First-principles data

Formula  Space group  System  Functional  Remark  Result
GaLaY$_2$  Pmm2  -  GGA-PBEsol  -  lowest optical phonon at the zone centre (negative if imaginary) 84.39 cm⁻¹
AsGa$_5$N$_4$  Imm2  -  r²SCAN  without LO-TO splitting  highest zone-center phonon 652 cm-1
Al$_5$Ta  Cm  -  r2SCAN+D3(BJ)+SOC  -  volume 15.8 Å³/atom
PtRh$_2$Ti$_3$  P4/mmm  -  GGA-PBEsol  -  formation energy -0.80 eV/atom
O$_6$PbSr$_2$Ti  Fm$\bar{3}$m  -  mBEEF  -  formation energy -2.62 eV/atom
YLuH4  P4/mmm  1 + 1 superlattice  GGA-PBEsol  -  density of states within about 0.4 eV of the Fermi level 0.212 states/eV per atom; shear modulus (Hill average) 57.10 GPa; Young's modulus (Hill average) 142.1 GPa; Drude plasma energy (mean over directions) 4.787 eV; Drude plasma energy (in the basal plane) 4.785 eV; Drude plasma energy (along c) 4.793 eV
Al$_2$O$_{11}$Si$_2$Sn$_2$  P$\bar{1}$  -  optB88-vdW  doubtful: it includes the strain energy of another functional's geometry  energy of mixing from Al2Si4O11 and Al2Sn4O11 in the P-1 structure 120.7 meV/atom
CdCu$_2$SnTe$_4$  I$\bar{4}$2m  -1.6% [001] uniaxial strain  GGA-PBEsol  -  volume 29.3 Å³/atom
Ca$_2$LaNbO$_6$  C2/m  -  GGA-PBEsol  -  volume 14.0 Å³/atom
SeSnTe$_3$Ti  P3m1  -  r2SCAN+rVV10  -  formation energy -0.37 eV/atom
Ga$_3$Rh  Pm$\bar{3}$m  -  GGA-PBEsol  -  density of states within about 0.2 eV of the Fermi level 0.565 states/eV per atom
O$_8$P$_2$SrTa  C2/m  -2% biaxial strain parallel to (001)  HSE  -  volume 13.5 Å³/atom
Cs2SrMnI5Br  I4mm  -  r2SCAN+rVV10  doubtful: the cell and its end members may not have kept one structure  energy of mixing from Cs2SrMnBr6 and Cs2SrMnI6 in the Fm-3m structure 2.966 meV/atom
Ti3Ru  Immm  -  GGA-PBEsol  -  Poisson's ratio (Hill average) 0.289; longitudinal speed of sound in a polycrystal 6.264 km/s; transverse speed of sound in a polycrystal 3.411 km/s; elastic Debye temperature 457.1 K
Al$_4$C$_2$MnRe$_3$Y$_2$  Fmmm  -  PBEsol+DMFT  -  largest lasting moment of a d shell in the paramagnet 1.414 μB; largest instantaneous moment of a d shell 2.316 μB; mass enhancement of the quasiparticles 1.964
Sc2SbSe  P4/mmm  -  MACE-MPA-0 (machine-learned potential)  -  lowest optical phonon at the zone centre (negative if imaginary) 61.38 cm⁻¹
antiperovskite AlLa$_3$N  Pm$\bar{3}$m  -  PET-OMAD-S (machine-learned potential)  -  formation energy -0.73 eV/atom
LaPt$_2$Sn$_2$  I4/mmm  -  MS-PBEl  -  formation energy -0.93 eV/atom
Cr2FeCoAl8  I4/mmm  -  GGA-PBEsol  not the ground state  volume 13.2 Å³/atom
ordered Sn$_{0.5}$Si$_{2.5}$C  Amm2  -  r²SCAN  -  lattice constant a 3.171 Å; lattice constant b 7.669 Å; lattice constant c 10.44 Å; density 3.705 g/cm³; mean distance to the nearest neighbour 2.070 Å
ISeY  Pmmn  -  HSE06+D3  without LO-TO splitting  highest zone-center phonon 202 cm-1
KScTe$_2$  P$\bar{3}$m1  -  PET-OMAD-S (machine-learned potential)  -  elastic constant C44 19.76 GPa; Poisson's ratio (Hill average) 0.240; longitudinal speed of sound in a polycrystal 3.570 km/s; transverse speed of sound in a polycrystal 2.089 km/s; elastic Debye temperature 218.3 K
CrRh  Pmma  at 6 GPa  r2SCAN+rVV10  -  density of states within about 0.2 eV of the Fermi level 0.960 states/eV per atom; mean Fermi velocity 3.714 10⁵ m/s
CsH$_2$I$_4$Rb  I422  -  vdW-DF3-opt2  -  lowest optical phonon at the zone centre (negative if imaginary) 17.10 cm⁻¹
ordered Be$_2$Zr$_{0.5}$Ti$_{0.5}$  Immm  +0.5% biaxial strain parallel to (001)  r²SCAN  -  lowest optical phonon at the zone centre (negative if imaginary) 85.60 cm⁻¹
MgZr2Zn  P4mm  -  r2SCAN+SOC  -  calculated band gap 0.00 eV
CdO$_8$Sc$_4$Zn  F$\bar{4}$3m  -  TASK  -  hole mass (harmonic mean over directions) 1.089 m_e
As$_2$Cd  I4$_1$22  -2.25% strain along [110], no Poisson relaxation  GGA-PBEsol  without LO-TO splitting  highest zone-center phonon 255 cm-1
FePd$_5$V$_2$  I4/mmm  -  WC  -  magnetic moment 0.46 μB/atom
Ag2ZnSiO4  Pc  -3% biaxial strain in the (001) plane  GGA-PBEsol  -  energy relative to the unstrained cell 7.501 meV/atom; mean in-plane stress, positive in tension -3.032 GPa
Cd$_2$PbSSe$_2$  P3m1  -  r²SCAN  -  formation energy -0.68 eV/atom
C$_6$Sr  R$\bar{3}$m  -  HSE  -  volume 11.3 Å³/atom